DFT results

formula	space group	system	theory	remark	result	observed
CNZr₂	C2/c, no. 15	-	DFT-PBEsol	-	N(E) within ~0.4 eV of E_F 0.256 states/eV per atom; relative energy vs. C2/m ordering -0.261 meV atom⁻¹	-
MnS₂	Pa3̄, no. 205	-	DFT (r2SCAN)	-	N(E) within ~0.4 eV of E_F 0.310 states/eV per atom; spin polarization near E_F -95.82 %; maximum site-projected spin moment 1.151 μB	MnS2 (pyrite, Pa-3): ordered moment 5 μB (for Mn)
Si4GeC2Sn	Cm	-	DFT (r2SCAN)	-	N(E) within ~0.4 eV of E_F 0.195 states/eV per atom	-
Sr3NbRu2O9	Cmmm	-1% biaxial strain in the (001) plane	DFT-PBE	-	N(E) within ~0.4 eV of E_F 0.353 states/eV per atom; spin polarization near E_F -42.20 %; maximum site-projected spin moment 1.075 μB; E_strained − E_unstrained 3.347 meV atom⁻¹; ⟨σ_∥⟩ (tension positive) -3.819 GPa	-
Hf₉SW₄	P6₃/mmc, no. 194	-2% biaxial strain in the (0001) plane	DFT-PBEsol	-	N(E) within ~0.4 eV of E_F 0.843 states/eV per atom; E_strained − E_unstrained 9.917 meV atom⁻¹; ⟨σ_∥⟩ (tension positive) -3.942 GPa	-
TaVCN	P-6	on the lattice of TaNbCN	SCAN	-	N(E) within ~0.4 eV of E_F 0.400 states/eV per atom	-
TaW3S4Se4	P3m1	+3.6% shear strain between [1-100] and [11-20]	PBE+D3(BJ)	-	N(E) within ~0.4 eV of E_F 0.196 states/eV per atom; E_strained − E_unstrained 6.287 meV atom⁻¹; shear stress 2.984 GPa	-
MnO₄Ti₂	Fd3̄m, no. 227	-	DFT-PBEsol	-	N(E) within ~0.4 eV of E_F 0.518 states/eV per atom; spin polarization near E_F -33.94 %; maximum site-projected spin moment 4.076 μB	-
RuCo3Si8	R-3m	-1.2% biaxial strain in the (0001) plane	DFT (r2SCAN)	-	N(E) within ~0.4 eV of E_F 0.307 states/eV per atom; E_strained − E_unstrained 4.168 meV atom⁻¹; ⟨σ_∥⟩ (tension positive) -4.257 GPa	-
Hf2WTiO8	Pm	-2.4% biaxial strain in the (001) plane	PW91	-	N(E) within ~0.4 eV of E_F 0.337 states/eV per atom; spin polarization near E_F 17.01 %; maximum site-projected spin moment 0.209 μB	-
Sb₇V₃	Im3̄m, no. 229	on the lattice of Mo3Sb7	revTPSS	-	N(E) within ~0.4 eV of E_F 0.849 states/eV per atom	-
Si6C5Ge	Pmm2	-	optB86b-vdW	-	N(E) within ~0.4 eV of E_F 0.079 states/eV per atom	-
CrMo₅N₈Ti₂	P3m1, no. 156	+3% biaxial strain in the (0001) plane	DFT-PBE	-	N(E) within ~0.4 eV of E_F 0.583 states/eV per atom; E_strained − E_unstrained 30.77 meV atom⁻¹; ⟨σ_∥⟩ (tension positive) 16.12 GPa	-
Mo₃Si₈Zr	C222, no. 21	-	DFT (LDA)	-	N(E) within ~0.4 eV of E_F 0.409 states/eV per atom	-
La₄Ni₃O₈	I4/mmm, no. 139	+2% biaxial strain in the (001) plane	DFT-PBE	doubtful	N(E) within ~0.4 eV of E_F 0.296 states/eV per atom; spin polarization near E_F -46.24 %	-
O₈TiV₃	Cm, no. 8	-3.6% biaxial strain in the (001) plane	DFT (LDA)	-	N(E) within ~0.4 eV of E_F 0.429 states/eV per atom; spin polarization near E_F 72.90 %; maximum site-projected spin moment 1.100 μB	-